Compound, Case, Theory, Remark, Electronic energy of the singlet relative to the triplet [eV]
gaseous MoCl2Br3⁻, "triplet, anion of: tribromodichloromolybdenum", ωB97M-V//ωB97X-D3(BJ), "the singlet is spin-contaminated, so the true gap is probably about twice this", 0.36
gaseous VMe3, name: trimethylvanadium, ωB97M-V//ωB97X-D3(BJ), "the singlet is spin-contaminated, so the true gap is probably about twice this", 0.42